[r2SCAN+U] Sr₂CrO₃Cl [P4/nmm]: V/N = 16 Å^3/atom
[HSE06 with spin-orbit coupling where it matters, at 300 K] barium strontium uranium oxide (Ba₂SrUO₆) [P2₁/c], carriers: electrons: electron density-of-states effective mass (HSE06) = 23.74 m₀